{"compound": "Sr2PtGa3", "space_group": "Fmmm", "method": "r²SCAN", "bare plasma frequency ωpl [eV]": 3.85, "Fermi velocity vF (rms) [×10⁵ m/s]": 5.17, "ρλ [×10⁻¹⁶ Ω m²]": 19.0, "lowest free-carrier plasma energy [eV]": 1.83, "largest intraband plasma frequency [eV]": 4.56, "ρλ product along the best axis [×10⁻¹⁶ Ω m²]": 13.6}
{"compound": "La3Mg4Pd4", "space_group": "Immm", "method": "r²SCAN", "bare plasma frequency ωpl [eV]": 3.26, "Fermi velocity vF (rms) [×10⁵ m/s]": 4.10, "ρλ [×10⁻¹⁶ Ω m²]": 20.1, "lowest free-carrier plasma energy [eV]": 2.87, "largest intraband plasma frequency [eV]": 3.69, "ρλ product along the best axis [×10⁻¹⁶ Ω m²]": 16.5}
{"compound": "CoNi12Sb3", "space_group": "P4/mmm", "method": "r²SCAN", "bare plasma frequency ωpl [eV]": 2.52, "Fermi velocity vF (rms) [×10⁵ m/s]": 1.85, "ρλ [×10⁻¹⁶ Ω m²]": 18.8, "lowest free-carrier plasma energy [eV]": 2.30, "largest intraband plasma frequency [eV]": 2.63, "ρλ product along the best axis [×10⁻¹⁶ Ω m²]": 16.8}
{"compound": "PdTi6N4", "space_group": "Cmcm", "method": "r²SCAN", "bare plasma frequency ωpl [eV]": 2.78, "Fermi velocity vF (rms) [×10⁵ m/s]": 2.79, "ρλ [×10⁻¹⁶ Ω m²]": 19.8, "lowest free-carrier plasma energy [eV]": 1.90, "largest intraband plasma frequency [eV]": 3.51, "ρλ product along the best axis [×10⁻¹⁶ Ω m²]": 13.1}
{"compound": "Y2CoIrGa", "space_group": "Imm2", "method": "r²SCAN", "bare plasma frequency ωpl [eV]": 3.36, "Fermi velocity vF (rms) [×10⁵ m/s]": 3.93, "ρλ [×10⁻¹⁶ Ω m²]": 19.3, "lowest free-carrier plasma energy [eV]": 2.50, "largest intraband plasma frequency [eV]": 4.33, "ρλ product along the best axis [×10⁻¹⁶ Ω m²]": 13.6}
{"compound": "CuSbTeO6", "space_group": "P-31c", "method": "r2SCAN+U", "bare plasma frequency ωpl [eV]": 0.58, "Fermi velocity vF (rms) [×10⁵ m/s]": 1.90, "ρλ [×10⁻¹⁶ Ω m²]": 422, "lowest free-carrier plasma energy [eV]": 0.53, "largest intraband plasma frequency [eV]": 0.60, "ρλ product along the best axis [×10⁻¹⁶ Ω m²]": 419}
{"compound": "ZrGaSb", "space_group": "Fdd2", "method": "r²SCAN", "bare plasma frequency ωpl [eV]": 4.47, "Fermi velocity vF (rms) [×10⁵ m/s]": 7.19, "ρλ [×10⁻¹⁶ Ω m²]": 18.4, "lowest free-carrier plasma energy [eV]": 4.37, "largest intraband plasma frequency [eV]": 4.64, "ρλ product along the best axis [×10⁻¹⁶ Ω m²]": 16.5}
{"compound": "Sc2Co2In", "space_group": "Cmmm", "method": "r²SCAN", "bare plasma frequency ωpl [eV]": 4.13, "Fermi velocity vF (rms) [×10⁵ m/s]": 5.39, "ρλ [×10⁻¹⁶ Ω m²]": 16.5, "lowest free-carrier plasma energy [eV]": 2.67, "largest intraband plasma frequency [eV]": 4.81, "ρλ product along the best axis [×10⁻¹⁶ Ω m²]": 13.0}